Simulation summary

[AM05] ZnCu2SiSSe3 (space group #8), Cm-ordered, unlike-pair fraction 50% (remark: doubtful: it includes the strain energy of another functional's geometry): E − E(Cm order, 67% unlike pairs) = 4.217 meV/atom
[SCAN] Cs3PSeS2 (space group Cm), Cm order with 33% unlike pairs (remark: doubtful: it includes the strain energy of another functional's geometry): E − E(Cm order, 67% unlike pairs) = 0.093 meV/atom